Calculated properties

We ran r²SCAN on BaSr2CaCu [P4/mmm, tetragonal] and found that its enthalpy of formation is 0.05 eV atom⁻¹.
When magnesium aluminium oxide [P3m1, trigonal] is calculated with r²SCAN, the enthalpy of formation is -3.23 eV atom⁻¹. Measurements on MgAl2O4 (spinel, Fd-3m) find a formation enthalpy of -2288 kJ/mol (298 K).
We ran r²SCAN on CuAuAl [C2/m, monoclinic] and found that its enthalpy of formation is -0.28 eV atom⁻¹.
When Ba6AgI5 [C2/m] is calculated with r²SCAN+rVV10, the enthalpy of formation is -1.36 eV atom⁻¹.
When MnRuIr4 [Pmmm, orthorhombic] is calculated with r²SCAN, the enthalpy of formation is -0.13 eV atom⁻¹.
We ran r²SCAN+U on FrRa2Ni2F9 [R3m] and found that its enthalpy of formation is -3.17 eV atom⁻¹.
When DyPd2Ga [Pnma, orthorhombic] is calculated with r²SCAN, the enthalpy of formation is -0.94 eV atom⁻¹.
When CdBr [C2/m, monoclinic] is calculated with r²SCAN+rVV10, the enthalpy of formation is -0.72 eV atom⁻¹.
When Ba2PdGe2 [C2/m, monoclinic] is calculated with r²SCAN, the enthalpy of formation is -0.70 eV atom⁻¹.
We ran r²SCAN on La3EuZr4O14 [R-3m, rhombohedral] and found that its enthalpy of formation is -3.73 eV atom⁻¹.
When Sc2Ir5AlSi2 [P4/mbm, tetragonal] is calculated with r²SCAN, the enthalpy of formation is -1.01 eV atom⁻¹.
We ran r²SCAN on CaRh4In6 [I-42m, tetragonal] and found that its enthalpy of formation is -0.45 eV atom⁻¹.
We ran r²SCAN on Sc2TiCo5B2 [P4/mbm] and found that its enthalpy of formation is -0.47 eV atom⁻¹.
We ran r²SCAN+rVV10 on CsTl2NpBr8 [P2/m, monoclinic] and found that its enthalpy of formation is -1.31 eV atom⁻¹.
We ran r²SCAN+rVV10 on Cu2PuBr6 [P2_1/c, monoclinic] and found that its enthalpy of formation is -1.06 eV atom⁻¹.
We ran r²SCAN on Nd4N2Se3 [C2/c, monoclinic] and found that its enthalpy of formation is -2.01 eV atom⁻¹.
We ran r²SCAN on Ca6Ir7Al16 [Fm-3m, cubic] and found that its enthalpy of formation is -0.82 eV atom⁻¹.
When TaNb6Zn [Amm2, orthorhombic] is calculated with r²SCAN, the enthalpy of formation is 0.00 eV atom⁻¹.
We ran r²SCAN on Ti3SiC [Pnma, orthorhombic] and found that its enthalpy of formation is -0.88 eV atom⁻¹.
We ran r²SCAN on Mg4PdAl [I422, tetragonal] and found that its enthalpy of formation is -0.30 eV atom⁻¹.
When Fr2PbCl6 [Fm-3m, cubic] is calculated with r²SCAN+rVV10, the enthalpy of formation is -1.66 eV atom⁻¹.
We ran r²SCAN on Ba2Pd3AgIn4 [P-4m2, tetragonal] and found that its enthalpy of formation is -0.60 eV atom⁻¹.
When YMn2P2 [I4/mmm, tetragonal] is calculated with r²SCAN, the enthalpy of formation is -0.93 eV atom⁻¹.
When PdAu3Zn2 [C2/m] is calculated with r²SCAN, the enthalpy of formation is -0.24 eV atom⁻¹.
We ran r²SCAN+rVV10 on KNaAuSb [Amm2, orthorhombic] and found that its enthalpy of formation is -0.51 eV atom⁻¹.
When Ca2Pd6Te [C2/m, monoclinic] is calculated with r²SCAN, the enthalpy of formation is -0.60 eV atom⁻¹.
When BaNiSn3 [Pmn2_1, orthorhombic] is calculated with r²SCAN, the enthalpy of formation is -0.41 eV atom⁻¹.
When CdGa2Br2Cl6 [P-3, trigonal] is calculated with r²SCAN+rVV10, the enthalpy of formation is -1.26 eV atom⁻¹.
We ran r²SCAN+rVV10 on Rb2LiDyCl6 [P2_1/c, monoclinic] and found that its enthalpy of formation is -2.49 eV atom⁻¹.
When Sr2AgSb [Amm2, orthorhombic] is calculated with r²SCAN+rVV10, the enthalpy of formation is -0.79 eV atom⁻¹.
When Na2TlFeO4 [P2/m, monoclinic] is calculated with r²SCAN+U, the enthalpy of formation is -1.49 eV atom⁻¹.
When Tl3ScSe3 [P2_1/m, monoclinic] is calculated with r²SCAN+rVV10, the enthalpy of formation is -1.01 eV atom⁻¹.